When the recoil ejection of H from the surface of Si(110), with one H on each top Si atom, then modified (added H: 3.2 per nm²) (kick along the outward normal to the H atom, which has 1 H-Si bond to the surface and is outermost, 1.25 nm² cell at 0 K, one trajectory after a recoil of 4.327 eV) is calculated with r2SCAN molecular dynamics, the ΔE_pot at 1.93 fs is 0.80 eV, the ΔE_pot at 4.21 fs is 2.12 eV, the ΔE_pot at 7.22 fs is 3.09 eV, the ΔE_pot at 11.19 fs is 3.51 eV and the ΔE_pot at 17.86 fs is 3.76 eV.
When the aqueous cleavage of the Si-N bond of SiF3-NHSi(NH2)3 (a cluster model of silicon nitride) by F⁻ (3 further explicit waters, etchant at 1 mol/L, associative path) is calculated with ωB97M-V/C-PCM//B3LYP-D4 (remark: this method missed its lab check), the ΔG(separated reactants → reactant complex) at 25 °C is 29.6 kJ mol⁻¹, the activation free energy from the separated reactants to the first transition state (Si–F bond formation) at 25 °C is 45.9 kJ mol⁻¹, the relative Gibbs energy of intermediate 1 (adduct, 25 °C, separated reactants = 0) is -22.0 kJ mol⁻¹, the free energy of the second transition state (formation of the Si–O bond) relative to the isolated reactants at 25 °C is 14.6 kJ mol⁻¹, the G_rel of intermediate 2 (adduct, 25 °C, reference: reactants at infinite separation) is 9.5 kJ mol⁻¹ and the TS3 free energy referenced to the free reactants (H transfer, 25 °C) is 13.3 kJ mol⁻¹.
When a Ga atom (bonded to 4 O at 1.82 to 1.86 Å) in amorphous In-Ga-Zn-O (In:Ga:Zn = 2:1:2) (melt-quench model no. 7, without defects) is calculated with HSE06 on r2SCAN geometries (remark: such values missed their lab check; a learned potential made the glass), the ⁷¹Ga NMR quadrupolar coupling parameter C_Q is -10.1 MHz.
When the etch step (*Ge)(*GeH)2GeH + NH3(g) → (*GeH)2GeH(NH2) + *GeH (NH3 breaking the Ge-Ge back bond) on H-covered Ge(110) with one adatom bound to each topmost Ge (in-plane cell area of 1.36 nm²) is calculated with HSE06-D3(BJ)//r2SCAN+rVV10 (remark: r2SCAN+rVV10 missed its lab check on barriers), the activation energy from the adsorbed state is 1.48 eV, the transition-state energy relative to the separated reactants is 1.32 eV, the reverse activation energy is 0.38 eV and the overall energy barrier (largest rise from any state to a later one) is 1.48 eV.
We ran r2SCAN+rVV10 on the reaction O-Zr(NEtMe)3* + H2O → O-Zr(NEtMe)2(OH)* + HNEtMe (co-reactant's ligand exchange; following O-H* + Zr(NEtMe)4 → O-Zr(NEtMe)3* + HNEtMe; the grafted Zr is bonded to one O and two OH of the surface) on hydroxylated α-Al₂O₃(0001) with 15.3 bridging OH per nm² (simulation cell of area 1.37 nm²) (remark: the saddle covers only part of the step; charges from the smooth valence density) and found that its Bader partial charge q of the Zr reaction center in the transition state is 2.52 e, its Bader partial charge q of the N reaction center in the transition state is -1.28 e, its Bader partial charge q of the O reaction center in the transition state is -1.29 e and its Bader partial charge q of the H reaction center in the transition state is 0.55 e.
When cubic CoAl in No. 221 (tensile axis ∥ [110], all other σij = 0) is calculated with DFT (r2SCAN) (remark: run without spin, though a magnetic state lies lower at the highest stress), the stiffness of the softest long-wavelength acoustic mode at a tensile strain of 7.5% is 29.5 GPa and the stiffness of the softest long-wavelength acoustic mode at a tensile strain of 10% is 9.5 GPa.
When the gas-phase dissociative ionization e⁻ + SbCl2(OtBu) → SbCl(OtBu)⁺ + Cl + 2 e⁻ is calculated with B2GP-PLYP-D3(BJ)//ωB97X-D3(BJ) (remark: not checked against measurements), the thermochemical threshold at 0 K is 10.74 eV.
When Si-substituted γ-InSe (R3m, 3.12% Si on the In site, 5.3×10²⁰ cm⁻³) (bulk layered, fixed cell of the undoped crystal (r2SCAN+rVV10), periodic neutral dopants, upper-half site (along z) with 3 Se and 1 In nearest neighbors, 3m site, SOC excluded) is calculated with r2SCAN on r2SCAN+rVV10 geometries (remark: the same calculation in HSE06 missed its lab check; another form is close in energy, and other methods may prefer it), the c-axis electron conductivity mass of the pristine host under equivalent rigid-band n-type doping is 0.324 m_e and the m_opt,⊥c (undoped host, RBA, matched electron concentration) is 0.357 m_e.